{"compound": "bond-breaking step CH3CH2OH* → CH2CH2OH* + hydrogen adatom on iridium (111) with a preadsorbed CH2CHCH2 density of 2.9 nm⁻²", "system": "1.03 nm² cell", "method": "RPBE//rev-vdW-DF2", "remark": "any barrier to entering the layer is left out", "TS energy vs. gas-phase reactant [eV]": 2.01}
{"compound": "Sc substituting for one Pt atom at a depth of 4.0 Å in Si-terminated PtSi(011)", "system": "axes b < a < c", "method": "BEEF-vdW on rescaled rev-vdW-DF2 geometries", "remark": "the same calculation in rev-vdW-DF2 missed its lab check on pure metals", "formation energy of substitutional Sc on the Pt site (referenced to the elemental solids) [eV]": 0.35}
{"compound": "O_i point defect near the interface of a-HfO2 on a-InGaZnO4", "system": "1.1 Å into the amorphous InGaZnO4 from interface 1, bonded to 1 Hf + 1 O + 1 Zn at charge +2, bonded to 2 In + 1 Zn at charge -2", "method": "DFT-r2SCAN", "remark": "one site in one model; a metastable level in HSE06; the glass itself may hold the carrier; includes a wider rearrangement of the stack; the defect moves or rebonds away from this site; not converged with the cell's size; the same calculation in HSE06 missed its lab check", "ε(+2/+1) − E_VBM, a-InGaZnO4 [eV]": 0.49, "ε(+2/0) − E_VBM, a-InGaZnO4 [eV]": 0.40, "ε(0/-1) − E_VBM, a-InGaZnO4 [eV]": 0.44}
{"compound": "amorphous Ga2O3", "system": "Ga atom (neighbours O at 1.86, 1.87, 1.90, 1.91 and 2.22 Å; nearest metal Ga at 2.86 Å; 3.27 Å from the defect) at an O vacancy (charge +2; the missing O was bonded to 3 Ga; nearest metals Ga at 1.8 Å, Ga at 2.1 Å, Ga at 2.4 Å, Ga at 2.8 Å and Ga at 3.3 Å)", "method": "r²SCAN ΔSCF", "remark": "not checked against measurements; a learned potential made the glass; the structure isn't a minimum in HSE06; includes a lasting rearrangement of the glass; without the cell's charged background, about 0.2 eV higher per unit of positive charge", "Ga 2p binding energy relative to the average for gallium in the defect-free film [eV]": 0.38}
{"compound": "reaction NiCp(NO)* → Ni(NO)* + (Cp)* on Ni-terminated δ-Ni2Si(100) (axes b < a < c) precovered with 5.7 CH3 per nm²", "system": "1.05 nm² cell", "method": "RPBE//rev-vdW-DF2", "remark": "the layer rearranges into a higher form than its reference, and a lower one may exist; the clean surface was searched harder than the layer; it binds differently on the clean surface", "difference in gas-referenced transition-state energy between the covered and clean surfaces (covered − clean) [eV]": 2.27}
{"compound": "sphalerite (SZn)", "system": "N on the S site (N_S), net spin 1 μB at charge 0 and 0 μB at charge -1", "method": "HISS", "remark": "one vibration describes it poorly; such barriers missed their lab check, and real ones can be far lower", "classical electron capture barrier at charge 0 from the configuration coordinate diagram [eV]": 0.60}
{"compound": "ScAl", "space_group": "Pm-3m", "system": "Nb on Sc's site", "method": "PBEsol on r²SCAN geometries", "remark": "not checked against measurements", "defect formation energy of dissolved Nb, chemical potentials fixed by bulk Nb and bulk Sc [eV]": 1.11}
{"compound": "HfF4(100)", "system": "ligand transfer F* + TiCl4 → Cl* + TiFCl3, which hands Cl to a top Hf atom (originally bonded to 6 F; already with 2 Cl in place of as many F), 1.52 nm² cell", "method": "r²SCAN+rVV10", "remark": "other bonds change too; the saddle may be that of another motion", "interatomic Cl-Hf distance in the activated complex (bond made by the reaction) [Å]": 2.38, "interatomic Ti-F distance in the activated complex (bond made by the reaction) [Å]": 2.00, "r(Ti-Cl) at the TS, bond broken [Å]": 3.76, "lower-bound estimate of the imaginary harmonic frequency at the transition state [cm⁻¹]": 26}
{"compound": "unsupported 8-cation-layer (101) slab cleaved from ferroelectric o-Hf0.5Zr0.5O2 (Pca21)", "system": "polar axis c, Hf and Zr in alternate planes, with 3 × (O replaced by 2 F) on each face per 37 Å² cell", "method": "r²SCAN+rVV10", "remark": "not checked against measurements; includes the effect of the field from its faces' net charge; it may have no barrier to the lower form; only metastable", "surface excess energy per unit area, averaged over the top and bottom surfaces and referenced to the crystal and free HF and H2O at 0 K [J/m2]": -0.847, "energy with respect to the bulk monoclinic (P21/c) phase and isolated HF and H2O molecules at 0 K [meV per cation]": -204.4, "relative energy (vs. this slab's lowest-energy structure found) [meV per cation]": 39}
{"compound": "an adlayer of atomic O on Al-terminated Ni2Al3(10-11)", "system": "1.21 nm² cell", "method": "rev-vdW-DF2", "remark": "the surface itself rearranges; may be far too high, as forms that rebuild the surface were set aside", "work function of the adsorbate-covered surface at 13.2 per nm² [eV]": 4.93, "q_Bader per adsorbate (average, 13.2 nm⁻²) [e]": -1.70, "work function of the adsorbate-covered surface at 15.7 per nm² [eV]": 4.74, "q_Bader per adsorbate (average, 15.7 nm⁻²) [e]": -1.67}
{"compound": "Co2Si", "space_group": "Pnma", "system": "randomly distributed Si_Co substitutional defects, 6.2 per 100 lattice sites, or 9% of the Co sites, begun with parallel moments", "method": "r²SCAN on PBEsol geometries", "remark": "any ferromagnetism of this host is weak, and may not be real; this functional tends to overestimate metals' moments", "g(E_F), electronic density of states per atom at the Fermi level [states/(eV atom)]": 0.46}
{"compound": "polar Pca2₁ Hf0.5Zr0.5O2 with cation-site La and anion-site H fractions of 6.25% and 3.12% respectively", "system": "stress-free, one quasi-random Hf15Zr15La2O62H2 cell, uniform polarization reversal with the polar and spacer layers swapping roles", "method": "DFT-PBEsol", "remark": "not checked against measurements", "energy of the polarization-reversed state with respect to the starting state, for a fixed dopant arrangement [meV per formula unit]": 32.2, "spontaneous polarization P_s (half the switched charge along c) [μC/cm²]": 50.5}
{"compound": "one H atom on free-standing monolayer h-BN with a four-atom hole (one N and its three neighbours) whose 6 rim atoms each carry one H", "system": "at the transition state for passing through", "method": "rev-vdW-DF2 on r²SCAN+rVV10 geometries", "remark": "changing places with one of the sheet's atoms may be far easier", "total spin magnetic moment [μ_B]": 1}
{"compound": "a-InGaZnO (In:Ga:Zn = 3:2:1)", "system": "In atom (bonded to 5 O; to 6 O without the defect; 2.48 Å from the defect) at an O vacancy (charge +2; the missing O was bonded to 3 In and 1 Ga; nearest metals In at 2.3 Å, In at 2.4 Å, Ga at 2.4 Å, In at 2.5 Å and Ga at 3.7 Å)", "method": "HSE06 on r²SCAN geometries", "remark": "such values missed their lab check, which had only other elements; a learned potential made the glass", "¹¹⁵In quadrupolar coupling constant C_Q [MHz]": 295}
{"compound": "HF-mediated Si–O bond scission in aqueous Si(OH)3-OTi(OH)3 (a molecular model of titanium silicate)", "system": "3 further explicit waters, etchant at 1 mol/L, associative path", "method": "ωB97M-V/SMD//B3LYP-D4", "remark": "this method missed its lab check; the metal has fewer neighbors than in many solids, so may react far more easily than its film; the metal may hold too few waters; forms with a further bridge, which can be much lower, were left out", "activation free energy at 25 °C (largest rise from the reactants or any earlier minimum) [kJ/mol]": 37.9, "decadic logarithm of the Eyring–Polanyi rate per bond in s⁻¹ at 25 °C with etchant at 1 mol dm⁻³": 6.2}
{"compound": "Si-B bond cleavage of the [SiF3-BH3]⁻ cluster (model of Si:B) by HF2⁻ (aq)", "system": "3 further explicit waters, etchant at 1 mol/L, associative path", "method": "ωB97M-V/SMD//B3LYP-D4", "remark": "this method missed its lab check; continuum solvation is poor at so high a charge", "activation free energy at 25 °C (largest rise from the reactants or any earlier minimum) [kJ/mol]": 106.7, "decadic logarithm of the Eyring–Polanyi rate per bond in s⁻¹ at 25 °C with etchant at 1 mol dm⁻³": -5.9, "log10 of the bimolecular Eyring rate constant per bond (L mol⁻¹ s⁻¹, 25 °C, dilute limit)": -5.9}
{"compound": "reactant complex of the gas-phase abstraction Mo((CH3)3CN)2(N(CH3)2)2 + OH → Mo(CH3C(CH2)(CH3)N)((CH3)3CN)(N(CH3)2)2 + H2O", "system": "doublet", "method": "ωB97X-D3(BJ)", "C-H bond length (bond that breaks during the reaction) [Å]": 1.10, "Mayer bond order of the C–H bond broken in the reaction": 0.96, "O-H bond distance (bond that forms during the reaction) [Å]": 3.59, "Mayer bond order of the O–H bond formed in the reaction": 0.00}
{"compound": "the gas-phase ligand exchange TiHCpCl2 + AlH3 → TiH2CpCl + AlH2Cl", "method": "collision-limit rate theory on CCSD(T)//ωB97X-D3(BJ)", "remark": "not checked against measurements; no saddle was found, and the real rate may be far lower; the pair may be trapped as a complex", "upper bound on log10(k_∞/cm³ molecule⁻¹ s⁻¹) at 100 °C": -13.0, "upper bound on log10(k_∞/cm³ molecule⁻¹ s⁻¹) at 200 °C": -12.0, "upper bound on log10(k_∞/cm³ molecule⁻¹ s⁻¹) at 300 °C": -11.3, "upper bound on log10(k_∞/cm³ molecule⁻¹ s⁻¹) at 400 °C": -10.8}
{"compound": "AlRu", "space_group": "Pm-3m", "system": "vacancy-assisted Cr migration, on Ru's site, paired with a vacancy of Ru", "method": "optB86b-vdW on r²SCAN geometries", "remark": "not checked against measurements; an upper bound; activation energies built on it missed their lab check", "migration energy for three-dimensional diffusion [eV]": 2.14, "E_saddle,max (solute hops) − E_min (solute–vacancy pair) [eV]": 1.99}
{"compound": "MgSe4Zn3", "space_group": "P-43m", "system": "Fe interstitial (Fe_i), an ordered alloy", "method": "r²SCAN with HSE06 band edges", "remark": "a lower state may be missing; less sure for a partly filled d or f shell; a charge may not be stable; an unsure finite-size correction; the host's gap may be too narrow", "(+3/+2) CTL above the VBM [eV]": 0.08, "(+3/+2) CTL below the CBM [eV]": 2.56}
{"compound": "amorphous indium gallium oxide with an atomic In:Ga ratio of 1:2", "system": "O atom (bonded to 2 In and 2 Ga; 3.29 Å from the defect) at interstitial H (charge -1; as a hydroxyl; nearest metals Ga at 2.4 Å, In at 2.6 Å, Ga at 2.7 Å, Ga at 2.8 Å and Ga at 3.1 Å)", "method": "HSE06 on r²SCAN geometries", "remark": "such values missed their lab check; a learned potential made the glass; metals trap two of the electrons, and in HSE06 such forms are almost never as stable as charge +1; includes a lasting rearrangement of the glass", "¹⁷O NMR quadrupolar coupling parameter C_Q [MHz]": -3.52}
{"compound": "α-Al2O3", "space_group": "R-3c", "system": "interstitial Ag, charge +2, spin 1/2, about Ci symmetry, nucleus: Al with 6 O at 1.79 to 2.10 Å, 2.3 Å from the atom with the most spin, mean of 2 alike", "method": "PBEsol on HSE06 geometries", "remark": "the isotropic part lacks core polarization", "isotropic component of the aluminum-27 hyperfine interaction [MHz]": -7.30, "²⁷Al anisotropic hyperfine constant b (A∥ = a + 2b) [MHz]": -0.40}
{"compound": "diamond cubic Si", "space_group": "Fd-3m", "system": "Ga on Si's site next to interstitial Cr, net spin 4 μB at charge +1 and 5 μB at charge 0", "method": "HISS", "remark": "this method missed its lab check", "(+1/0) CTL above the VBM [eV]": 0.38, "(+1/0) CTL below the CBM [eV]": 1.04}
{"compound": "a single Zn adatom at a close-packed step of Nb(110)", "method": "transition-state theory on r²SCAN+rVV10 with PBEsol's prefactor", "remark": "this method missed its lab check on barriers; the program warned about an electronic state; the slab's magnetism may be an artefact", "jump rate per path over the step edge to the lower terrace at 25 °C [s⁻¹]": 21000, "jump rate per path over the step edge to the lower terrace at 100 °C [s⁻¹]": 820000, "jump rate per path over the step edge to the lower terrace at 250 °C [s⁻¹]": 5.2e+07, "jump rate per path over the step edge to the lower terrace at 400 °C [s⁻¹]": 5.2e+08}
{"compound": "amorphous InGaZnO4", "system": "In atom (bonded to 5 O; 3.25 Å from the defect) at an O vacancy holding one H (charge -1; as H on metal; the missing O was bonded to 1 Ga and 3 Zn; nearest metals Zn at 1.6 Å, Zn at 1.8 Å, Ga at 1.9 Å, Zn at 2.0 Å and In at 3.4 Å)", "method": "LAK on r²SCAN geometries", "remark": "such values missed their lab check, which had only other elements; a learned potential made the glass; metals trap two of the electrons, and in HSE06 such forms are almost never as stable as charge +1", "¹¹⁵In quadrupolar coupling constant C_Q [MHz]": -225}
{"compound": "amorphous gallium zinc oxide with an atomic Ga:Zn ratio of 1:2", "system": "Ga atom (bonded to 4 O; 3.34 Å from the defect) at interstitial H (charge -1; as a hydroxyl; nearest metals Ga at 2.4 Å, Ga at 2.6 Å, Zn at 2.6 Å, Zn at 2.8 Å and Zn at 3.0 Å)", "method": "LAK on r²SCAN geometries", "remark": "such values missed their lab check; a learned potential made the glass; metals trap two of the electrons, and in HSE06 such forms are almost never as stable as charge +1; the sign means little, as η is near 1", "⁷¹Ga QCC (C_Q) [MHz]": 23.1}
{"compound": "AlN", "system": "Co on the Al site (Co_Al), charge -1, spin 3/2, about C3v symmetry, nucleus: Al with 4 N at 1.84 to 1.91 Å, 3.06 Å from the atom with the most spin, mean of 3 alike", "method": "r²SCAN on HSE06 geometries", "²⁷Al nuclear quadrupole coupling constant (NQCC) [MHz]": -4.56, "integrated spin magnetization in the atom's Voronoi volume [electrons]": 0.004}
{"compound": "Ga-doped antipolar orthorhombic Pbca ZrO2 with 12.5% Ga on the cation sites and 3.12% charge-compensating O vacancies on the O sites", "system": "clamped to the polar phase's (001) plane at 0% biaxial strain, in its own lowest orientation, one quasi-random Zr28Ga4O62 cell", "method": "DFT-PBEsol", "remark": "not checked against measurements", "minimum pseudocubic lattice parameter [Å]": 5.032, "intermediate pseudocubic lattice constant [Å]": 5.036, "longest pseudocubic lattice parameter [Å]": 5.249}
{"compound": "amorphous In-Ga-Zn oxide (In:Ga:Zn = 1:4:1)", "system": "Ga atom (neighbours O at 1.87, 1.90 and 1.90 Å; nearest metal Ga at 3.03 Å; 1.72 Å from the defect) with the most spin in its sphere at an O vacancy with one H 2.3 Å away (charge 0; as H on metal; the missing O was bonded to 1 In and 2 Ga; the metals nearest to the vacant site are Ga at 1.7 Å, Ga at 2.0 Å, In at 2.2 Å, Zn at 3.1 Å and Ga at 3.2 Å)", "method": "LAK on r²SCAN geometries", "remark": "a learned potential made the glass; this form is never the stable one in HSE06", "s-projected atomic spin population (PAW sphere) [electrons]": 0.157, "atomic p spin population (PAW sphere) [electrons]": 0.121, "d-projected spin population within the atomic PAW sphere [electrons]": 0.004}
{"compound": "Ru (hcp) sigma-7 (21-30)[0001] symmetric tilt boundary containing V", "system": "substituting for Ru 2.3 Å from the boundary plane, one solute atom per 0.61 nm²", "method": "DFT-r2SCAN", "remark": "this method missed its lab check", "energy change on moving the solute from a substitutional site in bulk Ru to the segregation site [eV]": -0.16}
{"compound": "bromellite (BeO)", "system": "B-H pair (B_Be–H_i), in its lowest form at each charge", "method": "DFT-HSE06", "remark": "not checked against measurements", "formation enthalpy change ΔH_f of the defect (q = -2, E_F = E_VBM) at -1.5% hydrostatic volumetric strain [meV]": 338, "formation enthalpy change ΔH_f of the defect (q = -2, E_F = E_VBM) at +1.5% hydrostatic volumetric strain [meV]": -336, "change in defect formation energy at -2% biaxial strain in the (001) plane for charge state -2, with the Fermi level at the VBM [meV]": 758, "change in defect formation energy at +2% biaxial strain in the (001) plane for charge state -2, with the Fermi level at the VBM [meV]": -1082, "change in defect formation energy at -1% strain under uniaxial stress along [100] for charge state -2, most favorable orientation, Fermi level at the VBM [meV]": 102, "change in defect formation energy at +1% strain under uniaxial stress along [100] for charge state -2, most favorable orientation, Fermi level at the VBM [meV]": -252}
{"compound": "Re", "space_group": "P63/mmc", "system": "dissolved Na", "method": "PBEsol on r²SCAN geometries", "remark": "the same calculation in r2SCAN missed its lab check on differences between solutes", "Q_vac (equilibrium, from the most stable site) [eV]": 4.69}